First-principles data

HSE06 on r2SCAN geometries gives GaAs (space group F-43m) doped with C to 1.4×10²¹ cm⁻³ (6.25% substitution of Ga) (periodically repeated neutral dopants, lattice constants fixed at the undoped r2SCAN values, no SOC) (remark: not checked against measurements; unreliable, as the coarse k-mesh may polarize the carriers falsely; its carriers are neither clearly free nor bound) a spin splitting of the valence band edge (minority minus majority) of 0.018 eV. HSE06 on r2SCAN geometries predicts that W-substituted cubic SrTiO₃ (Pm-3m) ([W] = 2.1×10²¹ cm⁻³, 12.5% of Ti sites) (periodically repeated neutral dopants, lattice constants fixed at the undoped r2SCAN values, no SOC) (remark: not checked against measurements; unreliable, as the coarse k-mesh may polarize the carriers falsely) has a spin splitting of the valence band edge (minority minus majority) of -0.010 eV and a spin splitting of the conduction band edge (minority minus majority) of 0.674 eV.